Computed values

## Ag12AlSiSb2 (space group No. 42)
GGA-PBE results
remark: doubtful: it includes the strain energy of another functional's geometry
enthalpy of mixing ΔH_mix from the Pmm2 end members Ag6SiSb and Ag6AlSb: -0.180 meV/atom